DFT results

When Sr2MnInSe5 (space group Cmc21) is calculated with r²SCAN+rVV10, the density of states at the Fermi level is 0.25 per eV per atom. When LaPt4Sn2 (space group I4/mcm) is calculated with r²SCAN, the density of states at the Fermi level is 0.33 per eV per atom. We ran r²SCAN on YNiZn11 (space group C2/m) and found that its density of states at the Fermi level is 0.37 per eV per atom. When LaNi4P2 (space group P42/mnm) is calculated with r²SCAN, the density of states at the Fermi level is 0.87 per eV per atom. We ran r²SCAN on La2RuGe3 (space group Fmmm) and found that its density of states at the Fermi level is 0.65 per eV per atom. We ran r²SCAN on ZrTa5Nb6 (space group Immm) and found that its density of states at the Fermi level is 1.44 per eV per atom. We ran r²SCAN on CoPt2 (space group I41/amd) and found that its density of states at the Fermi level is 0.80 per eV per atom. We ran r²SCAN on Mg2ZnGa2 (space group Amm2) and found that its density of states at the Fermi level is 0.30 per eV per atom.